DFT results

monoclinic O6Sr2TeZn in P21/c by DFT (r2SCAN) → shear modulus 54 GPa, Young's modulus 143 GPa